DFT results

Within HSE06 on r²SCAN geometries, an In atom (neighbours O at 2.06, 2.07, 2.12, 2.12 and 2.40 Å; nearest metal Ga at 3.17 Å; 3.98 Å from the defect) at an O vacancy with one H 2.4 Å away (charge 0; as H on metal; the missing O was bonded to 3 In and 1 Ga; the metals nearest to the vacant site are Ga at 1.6 Å, In at 2.3 Å, In at 2.5 Å, In at 3.6 Å and Ga at 3.8 Å) in amorphous In-Ga-Zn oxide (In:Ga:Zn = 3:1:1) (remark: not checked against measurements; a learned potential made the glass; it may ionize in a larger cell; this method's Ga and In couplings were 30 to 70% too small in two measured radicals; the isotropic part lacks core polarization; this form is never the stable one in HSE06) is found to have an isotropic ¹¹⁵In hyperfine coupling of 141 MHz, a principal ¹¹⁵In hyperfine value (smallest in size) of 137 MHz, a principal ¹¹⁵In hyperfine value (middle in size) of 137 MHz and a principal ¹¹⁵In hyperfine value (largest in size) of 148 MHz. Within rev-vdW-DF2, an ordered monolayer of the phosphonic acid C6H7O3P (R-PO(OH)2 → RPO3H* + ½ H2, R = phenyl) on bare (111)-oriented platinum surface (4.28 molecules per square nanometre, with 2 in the computational cell) (remark: this kind of calculation missed its lab check; such tilts were far too large) is found to have a mean tilt of the tails from the surface normal of 21 degrees.